Computed values

When Re5In [Cmmm] is calculated with optB88-vdW, the density of states within about 0.2 eV of the Fermi level is 1.030 states/eV per atom.